DFT results

According to r²SCAN, F2O6P2Sn (space group P-3) has an enthalpy of formation of -2.40 eV atom⁻¹. At the r²SCAN+rVV10 level, As3Ba4InTe (space group Pbam) shows an enthalpy of formation of -1.39 eV atom⁻¹. According to r²SCAN+rVV10, BrCeTe (space group Pnma) has an enthalpy of formation of -1.90 eV atom⁻¹. According to r²SCAN, AlZn (space group R-3m) has an enthalpy of formation of 0.03 eV atom⁻¹. At the r²SCANh level, Gd2MgO6Zr (space group P21/c) shows an enthalpy of formation of -3.59 eV atom⁻¹. According to r²SCAN, Sb4ScSe4Ta28 (space group P-42m) has an enthalpy of formation of -0.24 eV atom⁻¹. According to r²SCAN, N32Sc19Ti13 (space group R32) has an enthalpy of formation of -2.09 eV atom⁻¹. According to r²SCAN, Mo2P (space group Pnma) has an enthalpy of formation of -0.46 eV atom⁻¹. At the r²SCAN level, C6Cr2FeSb2Te2 (space group P-3m1) shows an enthalpy of formation of -0.07 eV atom⁻¹. According to r²SCAN, Ca2IrO4 (space group P-62m) has an enthalpy of formation of -2.24 eV atom⁻¹. According to r²SCAN, NaHg2 (space group P6/mmm) has an enthalpy of formation of -0.27 eV atom⁻¹. Measurements on NaHg2 (P6/mmm) find a formation enthalpy of -75 kJ/mol. According to r²SCAN+rVV10, ZrTiHSe (space group P4/nmm) has an enthalpy of formation of -0.91 eV atom⁻¹.